First-principles data

1. Y3Sc2AlN6 in C2/m, No. 12, neutral N vacancy (site 1 of 2), 36-atom supercell, referenced to the pure elements: MACE-MPA-0 (machine-learned potential) formation energy 2.48 eV